| Compound | Symmetry | Case | Functional | Remark | Result |
|---|---|---|---|---|---|
| Sr2BiInSe5 | Cmc21 | (100) surface, ending in Sr2BiInSe5 over Sr2BiInSe5, from the bulk band edges | r2SCAN+rVV10 | - | electron affinity (EA) 3.62 eV |
| Na8Ga2O7 | P21/c | Ga vacancy, site 4e at 0.19 0.72 0.15, in the growth that favours it most | r2SCAN with HSE06 band edges | further charges may be stable | formation energy at the VBM for charge state +3 1.16 eV; formation energy at the VBM for charge state +2 0.95 eV; formation energy at the VBM for charge state +1 1.57 eV; formation energy at the VBM for charge state 0 2.94 eV; formation energy at the VBM for charge state -1 4.92 eV; formation energy at the VBM for charge state -2 7.28 eV |
| Zn2TiO4 | P4322 | Li on Zn's site, site 4a at 0 0.24 0, in the growth that favours it most | r2SCAN with HSE06 band edges | further charges may be stable | formation energy at the VBM for charge state +1 2.28 eV; formation energy at the VBM for charge state 0 1.47 eV; formation energy at the VBM for charge state -1 2.16 eV |
| Ta4Rh5 | I4/mmm | (100) surface, ending in half a plane of Ta2Rh over 2 Rh | r2SCAN meta-GGA | - | surface formation energy 2.79 J m⁻² |
| CaY2ZrO6 | R3 | Y vacancy, site 3a at 0 0 0.72 | r2SCAN with HSE06 band edges | - | number of unpaired electrons in the +1 charge state 0.00; number of unpaired electrons in the 0 charge state 1; number of unpaired electrons in the -1 charge state 0.00; number of unpaired electrons in the -2 charge state 1; number of unpaired electrons in the -3 charge state 0.00 |
| Ga₃InO₆ | No. 8 | N(O), under growth conditions most conducive to the defect, on the 2a site at (0.31, 0, 0.41) | r2SCAN with HSE06 band edges | The perfect crystal gains by a distortion that a defect or a carrier set off in another calculation, so it is probably unstable at 0 K, and these numbers are for the undistorted form | ΔHf (EF = E_VBM + Eg/2) 2.23 eV |
| CaAl2Si2-type BaMg2As2 | P-3m1 | interstitial Ba, in the growth that favours it most | r2SCAN+rVV10 with HSE06 band edges | further charges may be stable | ΔHf (EF = E_VBM + Eg/2) 1.98 eV |
| La5Rh2 | C2/c | (100) surface, ending in La over Rh | r2SCAN meta-GGA | - | azimuthally averaged tensile surface stress 0.6 N/m |